1. AuZn5 intermetallic (space group P2_1/m), (0 1 0) facet, 8.0 Å slab: r²SCAN density of states within about 0.2 eV of the Fermi level 0.259 states/eV per atom
2. Ta3IrRh2 intermetallic (space group P4/mmm): HSE06 density of states within about 0.2 eV of the Fermi level 0.643 states/eV per atom
3. Y5NiAu4 intermetallic (space group P4/mmm), (1 1 0) facet, 9.9 Å slab: PBEsol density of states within about 0.2 eV of the Fermi level 0.849 states/eV per atom
4. Ti2TaGe6 (titanium tantalum germanide) (space group C222): rev-vdW-DF2 density of states within about 0.2 eV of the Fermi level 0.339 states/eV per atom
5. MgZn2Al2 intermetallic (space group I4/mmm): TM density of states within about 0.2 eV of the Fermi level 0.283 states/eV per atom
6. MgCoAs (magnesium cobalt arsenide) (space group Pnma), (0 1 0) facet, 7.9 Å slab: r²SCAN-L density of states within about 0.2 eV of the Fermi level 0.680 states/eV per atom
7. Ca2Pd3Sb2 (space group C2/m), (100) surface, 5.0 Å film: HSE06 (remark: doubtful) density of states within about 0.2 eV of the Fermi level 0.399 states/eV per atom
8. SrMgZn2Si2 (strontium magnesium zinc silicide) (space group P-3m1), (11-20) facet, 4.2 Å slab: PBEsol density of states within about 0.2 eV of the Fermi level 0.167 states/eV per atom
9. CaPdZn2Ge (calcium palladium zinc germanide) (space group Imm2), (1 0 0) facet, 4.1 Å slab: r²SCAN (remark: doubtful) density of states within about 0.2 eV of the Fermi level 0.539 states/eV per atom
10. ZrAu2 intermetallic (space group I4/mmm), (1 0 0) facet, 8.9 Å slab: HSE06 density of states within about 0.2 eV of the Fermi level 0.401 states/eV per atom
11. TaCo4Al5 intermetallic (space group P4/mmm), (1 1 0) facet, 4.0 Å slab: vdW-DF-cx density of states within about 0.2 eV of the Fermi level 1.088 states/eV per atom
12. La3In2Ga (space group P-3m1), (10-10) surface, 14.1 Å film: r²SCAN density of states within about 0.2 eV of the Fermi level 0.565 states/eV per atom
13. Pt4Au intermetallic (space group I4/m), (1 0 1) facet, 10.0 Å slab: r²SCAN+SOC density of states within about 0.2 eV of the Fermi level 1.281 states/eV per atom
14. MnNi5 intermetallic (space group P-62m), (10-10) facet, 14.8 Å slab: optB88-vdW density of states within about 0.2 eV of the Fermi level 1.455 states/eV per atom, spin polarisation near the Fermi level -52.56 %, largest spin moment on one atom 3.117 μB
15. Ir4Rh5 intermetallic (space group I4/mmm), (1 1 0) facet, 11.4 Å slab: MS1 density of states within about 0.2 eV of the Fermi level 1.086 states/eV per atom
16. PtSe3TaTe (space group Cm), two-dimensional crystal, 2 layers thick: rVV10 density of states within about 0.2 eV of the Fermi level 0.611 states/eV per atom
17. Cr2AlC (space group R-3m), (11-20) surface, 7.0 Å film: HSE06 density of states within about 0.2 eV of the Fermi level 0.188 states/eV per atom, spin polarisation near the Fermi level -6.12 %, largest spin moment on one atom 2.933 μB
18. MnPtCuAl, (110) film, about 11 Å thick: vdW-DF-cx density of states within about 0.2 eV of the Fermi level 0.450 states/eV per atom, spin polarisation near the Fermi level -11.40 %, largest spin moment on one atom 3.926 μB
19. Zr2CoSi2 (zirconium cobalt silicide) (space group C2/m), (0 0 1) facet, 8.2 Å slab: r²SCAN+rVV10 density of states within about 0.2 eV of the Fermi level 0.792 states/eV per atom
20. AuCu5Sn6 (space group P-31m), (11-20) surface, 7.2 Å film: BLYP density of states within about 0.2 eV of the Fermi level 0.516 states/eV per atom
21. CCuNb2 MAX phase: r²SCAN+SOC density of states within about 0.2 eV of the Fermi level 0.644 states/eV per atom
22. TaCu2Al (space group P4mm), (110) surface, 6.0 Å film: HSE06 density of states within about 0.2 eV of the Fermi level 0.433 states/eV per atom
23. TaNb5Ru6 intermetallic (space group Immm), (0 0 1) facet, 12.6 Å slab: HSE06 density of states within about 0.2 eV of the Fermi level 0.606 states/eV per atom
24. Ni2CuSn4 intermetallic (space group R-3m), (0001) facet, 8.6 Å slab: HSE06 density of states within about 0.2 eV of the Fermi level 0.542 states/eV per atom
25. Y3AgZn2 (space group P4/mmm), (101) surface, 6.7 Å film: MS-B86bl density of states within about 0.2 eV of the Fermi level 1.126 states/eV per atom
26. orthorhombic dichromium boride, (0 1 0) facet, 7.3 Å slab: LDA density of states within about 0.2 eV of the Fermi level 1.138 states/eV per atom
27. Ta3WRu2 intermetallic, (101) thin film, ~9 Å thick ({310} of the parent cubic lattice), outermost Ru replaced by Cu: HSE03 density of states within about 0.2 eV of the Fermi level 0.607 states/eV per atom
28. ZrTi4 intermetallic (space group I4/m), (1 0 1) facet, 10.5 Å slab: MS-B86bl density of states within about 0.2 eV of the Fermi level 1.466 states/eV per atom
29. Cr2Mn (space group P-3m1), (10-11) surface, 9.9 Å film: r²SCAN density of states within about 0.2 eV of the Fermi level 1.240 states/eV per atom
30. PdGaAl intermetallic (space group I4mm), (1 0 0) facet, 8.3 Å slab: PBEsol density of states within about 0.2 eV of the Fermi level 0.307 states/eV per atom
31. PSe2Ti2 (space group R-3m), two-dimensional crystal, 1L nanosheet: LDA density of states within about 0.2 eV of the Fermi level 0.411 states/eV per atom
32. Zr3Pt3ZnAl2 intermetallic (space group Amm2), (0 1 0) facet, 12.2 Å slab: HSEsol+SOC density of states within about 0.2 eV of the Fermi level 0.454 states/eV per atom